[HSE06 on r2SCAN geometries] low-density a-InGaZnO4 (ρ = 4.75 g/cm³), O atom (bonded to 1 In, 1 Ga and 1 Zn; 1.99 Å from the defect) at interstitial H (charge +1; as a hydroxyl; nearest metals Zn at 2.4 Å, Zn at 2.4 Å, Ga at 2.7 Å, In at 2.9 Å and Zn at 3.4 Å) (remark: such values missed their lab check; a learned potential made the glass): ¹⁷O quadrupole coupling C_Q (eQV_zz/h) = -3.32 MHz